DFT results

Compound, Space group, Case, Method, Remark, Result
bare (0001) face of ruthenium, -, "reaction HexSH → C6H13S* + H* (by C-H scission; HexSH = hexanethiol), A = 1.01 nm², P = 10 Pa", transition-state theory on optB88-vdW//r2SCAN+rVV10, r2SCAN+rVV10 missed its lab check on sticking probabilities; a lower path may exist; with estimated vibrations, "log k (base 10, k in s⁻¹) for the surface reaction from the adsorbed state at 250 °C 5.6"
clean NiSi(010) slab (Miller indices referred to the Pnma cell with b shortest), -, "C atom (bonded to 3 H and N) of intact adsorbed HNEtMe, surface coverage 0.89 nm⁻²", RPBE ΔSCF on r2SCAN+rVV10 geometries, "its lab check passed, but had no case like this; the thin slab distorts; the surface is metastable, as it has a lower form", C 1s core-level binding energy relative to E_F (calibrated against one experimental peak) 286.40 eV
Al in place of Hf paired with a vacancy of O at the 180° domain wall on (010) in polar orthorhombic (Pca21) HfO2, -, "with the tetragonal pattern kept and the polar layers in register, charge +1, defect at (0, 0, 0) and (-0.25, -0.25, -0.25) of the non-polar parent's cell, 3-fold O site, one defect per 53 Å² of wall, wall moving with oxygen staying in its cation tetrahedron", LDA on r2SCAN+rVV10 geometries, not checked against measurements, total barrier to moving the same area of domain wall with no defect present 0.191 eV
polar orthorhombic HfO2 (space group 29) with cation-site Ba at 3.12% and compensating O vacancies on 1.56% of the O sublattice, -, "(001) layer biaxially strained by +1%, one Hf31BaO63 quasirandom cell, no configurational averaging", LDA, not checked against measurements, "mean static dielectric constant at fixed strain 22.4; κ along the surface normal of the film (static, fixed strain) 22.5; average ion-clamped dielectric constant ε_∞ 5.13; static dielectric constant along the long a axis at fixed strain 20.3; static dielectric constant along b at fixed strain 24.3; ε_33^S (static, polar axis c) 22.5"
the Σ3 (44-5)/(-2-27)[1-10] asymmetric tilt grain boundary in CsCl-type RhAl, -, -, PBEsol, not checked against measurements, work of separation per unit area 4.05 J/m²
"initially bare Mo(100), after adsorbing 7.6 Cl per nm²", -, 0.79 nm² cell, r2SCAN+rVV10, from a provisional projection; r2SCAN+rVV10's magnetism here may be an artefact, "average Cl–Mo ICOHP of added Cl bonded to 2 Mo -2.60 eV; ICOBI bond index of the Cl–Mo bonds, averaged over added Cl with Mo coordination number 2 0.39"
unsupported (001) nanosheet comprising 6 cationic layers of orthorhombic Pca21-HfO2, -, "c as polar axis, positive polar surface decorated with Cl⁻ and negative one with H⁺, areal density 1 per 26 Å² each", r2SCAN+rVV10, not checked against measurements; sensitive to the arrangement of H; the k-mesh can miss a band edge, ionization energy at the positive polar face 6.80 eV; IP (P⁻ surface) 6.40 eV; electron affinity (positive polarization face) 3.08 eV; EA (negative polar face) 2.68 eV; calculated bandgap energy (counting any surface states) 3.72 eV
reaction ScCp2Cl* → ScCp2* + Cl* on Al/Sc-terminated Al3Sc(111), -, -, r2SCAN+rVV10//rev-vdW-DF2, this method puts whole depositions too far uphill, ΔE_r (each adsorbed species calculated separately) 0.01 eV
AlSb, F-43m, Fe on Al's site, DD-RSH-CAM, -, "Fe–Sb nearest-neighbour bond length for charge 0 2.69 Å; Fe displacement from the ideal lattice site, charge state 0 0.05 Å; Fe–Sb nearest-neighbour bond length for charge -1 2.69 Å; Fe displacement from the ideal lattice site, charge state -1 0.04 Å"
bare Cu(111) as against amorphous HfO2 with 6.7 × 10¹⁴ OH/cm², -, "initial uptake of HfCl4 after the inhibitor pyrrole (100 Pa; a full layer wherever it stays), P_prec = 10 Pa", transition-state theory on rev-vdW-DF2//r2SCAN+rVV10 (no better than guessing on published processes), "this method missed its lab check on sticking probabilities; first steps on ideal surfaces, not a film's selectivity; one patch of a glass that a learned potential made; the limits are for a further step that takes 1 s or no time; this approach missed its lab check on selectivity; uptake on Cu(111) is rough; uptake on HfO2 is rough", "minimum log10 ratio of the uptake rate on Cu(111) to that on HfO2 at 150 °C -8.8; upper bound for the uptake rate on Cu(111) relative to that on HfO2, as log10, at 150 °C 0.0"
a-SiO2 with a surface OH coverage of 4.1 per nm², -, "ethanol adsorbed, 1.45 nm² supercell", optB88-vdW//r2SCAN+rVV10, not checked against measurements; one patch of a glass that a learned potential made; the slab has a lower form, "adsorption energy for molecular (undissociated) adsorption, negative if favorable -1.11 eV"
amorphous HfO2 on single-layer MoS2, -, O atom (bonded to 1 O at 1.44 Å and 1 Hf at 2.02 Å with an angle of 107°; 0.0 Å from the defect's centre; 2.4 Å into the amorphous HfO2 from the interface) at an O dangling bond (backed by one Hf) (charge +1; 2.4 Å into the amorphous HfO2 from the interface) in a stack, HSE06 ΔSCF on HSE06+D3(BJ) geometries, atoms' shifts narrowly missed their lab check; one small model of the interface; atoms move off their sites, "O 1s core-electron binding energy shift (ΔCEBE), zeroed at the interior average of the amorphous HfO2 film without the defect 1.84 eV"
"aqueous conversion of [Y(C2H3O2)(H2O)6]²⁺ (dodecahedral, singlet, ligand bound by 2 carboxyl O) to [Y(C2H3O2)(H2O)7]²⁺ (square antiprismatic, singlet, ligand bound by 1 carboxyl O)", -, "balanced by liquid water; ligand, in any protonation state: acetate", LC-ωPBE-D3(BJ)/SMD//B3LYP-D4 with no outer waters, not checked against measurements, standard Gibbs energy difference (products − reactants) at 25 °C 7.9 kJ mol⁻¹
beta-Si3N4, -, "Au_i, charge -2, spin 1/2, about Cs symmetry, nucleus: N with 3 Si at 1.69 to 1.82 Å, 1.82 Å from the atom with the most spin, mean of 2 alike", HSE06, this charge is never the stable one, p-orbital spin population in the atom's PAW sphere 0.018 electrons
gas-phase dissociative electron attachment e⁻ + RhCp(cod) → RhCp⁻ + cod, -, "cod: 1,5-cyclooctadiene", PBE0-D3(BJ)//ωB97X-D3(BJ), not checked against measurements, thermochemical onset at 0 K 2.98 eV
gas-phase dissociative electron attachment e⁻ + MoO2MeCl → Mo(O)MeCl + O⁻, -, -, B2GP-PLYP-D3(BJ)//ωB97X-D3(BJ), not checked against measurements, thermochemical onset at 0 K 5.35 eV
wurtzite GaN, P63mc, "Mn on Ga's site, charge -1, 5 unpaired electrons, no free-carrier scattering, 1e20 defects/cm³", r2SCAN + T-matrix and Boltzmann transport, this method missed its lab check on dopants that give free carriers; the defect's scattering is probably a little low; leaves out scattering by the defect's spin or reorientation, κ_lat perpendicular to c at 300 K 170 W m-1 K-1; phonon thermal conductivity parallel to the c-axis at T = 300 K 171 W m-1 K-1
the reaction C6H6* → cyclo[CCHCHCHCHCH]* + H* on Si-terminated C54-TiSi2(111) precovered with 18.4 Si per nm², -, 1.36 nm² cell, RPBE//rev-vdW-DF2, "the surface itself rearranges; the layer rearranges into a lower form than its reference; an adsorbed state may be short-lived; the layer is metastable; only an estimate, as no saddle converged; the reactant is unbound in this method, so this means little", "intrinsic activation energy of the surface step, from the adsorbed reactant 0.30 eV"
beta-Ga2O3, C2/m, "v_O-C_O, +1 charge state, S = 1/2, on a 3-fold coordinated O site (mean O–Ga distance 1.91 Å) and a 4-fold one (mean O–Ga distance 2.01 Å), near-Cs symmetry", HSE06, this charge is never the stable one, total net spin on carbon atoms 0.83 electrons; total net spin on gallium atoms 0.04 electrons; total net spin on oxygen atoms 0.13 electrons
gas-phase ion-pair formation e⁻ + TeCl(OEt) → TeCl⁻ + OEt⁺ (rearranged) + e⁻, -, -, B2GP-PLYP-D3(BJ)//ωB97X-D3(BJ), not checked against measurements, thermochemical onset at 0 K 6.27 eV
CaF2, Fm-3m, vanadium at the Ca position, r2SCAN with HSE06 band edges, the carriers may be the host's own; a charge may not be stable; this method missed its lab check, highest stable defect charge state 3 e
amorphous InGaZnO4 of low density (4.75 g/cm³), -, "O atom (bonded to 1 In and 2 Ga; to 1 In, 2 Ga and 1 Zn without the defect; 3.22 Å from the defect) at interstitial H (charge -1; as a hydroxyl; nearest metals In at 2.5 Å, Zn at 2.5 Å, In at 2.8 Å, Ga at 2.9 Å and In at 3.0 Å)", r2SCAN, "not checked against measurements; a learned potential made the glass; metals trap two of the electrons, and in HSE06 such forms are almost never as stable as charge +1; without the cell's charged background, about 0.2 eV higher per unit of positive charge; with the core hole its sign may differ", initial-state chemical shift of the O 1s binding energy from its mean in the defect-free film -0.15 eV; initial-state ΔBE(O 1s) vs. the same atom without the defect -0.09 eV
the aqueous cleavage of the Si-O bond of Si(OH)F2-OSiH3 (a cluster model of SiO2) by NH2OH (by its O), -, "3 further explicit waters, etchant at 1 mol/L, associative path", r2SCAN-D4/SMD//B3LYP-D4, this method missed its lab check, "free energy of activation ΔG_act (25 °C, max. rise from reactants or any prior minimum, even off-path) 57.1 kJ mol⁻¹; log10 of the reaction rate per bond in 1/s from the Eyring equation at 25 °C with 1 M etchant 2.8"
gaseous Si(nBu)F3, -, name: butyltrifluorosilane, r2SCAN-D4//ωB97X-D3(BJ), this method's mean absolute error is over its lab check's limit; the ion is at best metastable; a dipole-bound anion wouldn't show in this basis, electron affinity E(optimized neutral) − E(optimized anion) -0.76 eV